First-principles data

1. CaYIr<sub>3</sub>Rh (R3m): PET-OMAD-S (machine-learned potential) transverse sound velocity v<sub>t</sub> of the polycrystalline aggregate 2.387 km s⁻¹, elastic Debye temperature θ<sub>D</sub> 307.1 K
2. Cd<sub>6</sub>Se<sub>3</sub>STe<sub>2</sub> (C2): SevenNet-l3i5+D3(BJ) (machine-learned potential) transverse sound velocity v<sub>t</sub> of the polycrystalline aggregate 1.463 km s⁻¹, elastic Debye temperature θ<sub>D</sub> 158.4 K
3. Bi<sub>2</sub>ScAlO<sub>6</sub> (R3): DFT (r2SCAN) transverse sound velocity v<sub>t</sub> of the polycrystalline aggregate 2.727 km s⁻¹, elastic Debye temperature θ<sub>D</sub> 390.8 K
4. Cs2MgI3Br (Immm): DFT-PBEsol transverse sound velocity v<sub>t</sub> of the polycrystalline aggregate 1.150 km s⁻¹, elastic Debye temperature θ<sub>D</sub> 110.7 K
5. Sr<sub>2</sub>PdPtGe<sub>6</sub> (Amm2): hybrid DFT (HSE06) transverse sound velocity v<sub>t</sub> of the polycrystalline aggregate 2.181 km s⁻¹, elastic Debye temperature θ<sub>D</sub> 265.1 K
6. In2Al4P3Sb3 (P3m1): DFT-PBEsol transverse sound velocity v<sub>t</sub> of the polycrystalline aggregate 2.736 km s⁻¹, elastic Debye temperature θ<sub>D</sub> 305.4 K
7. Ca<sub>4</sub>N<sub>2</sub>Se (Cmcm): DFT-PBEsol transverse sound velocity v<sub>t</sub> of the polycrystalline aggregate 3.420 km s⁻¹, elastic Debye temperature θ<sub>D</sub> 422.4 K
8. CdHgZn<sub>2</sub>Te<sub>3</sub>Se (Cm): MACE-MPA-0+D3(BJ) (machine-learned potential) transverse sound velocity v<sub>t</sub> of the polycrystalline aggregate 1.542 km s⁻¹, elastic Debye temperature θ<sub>D</sub> 165.9 K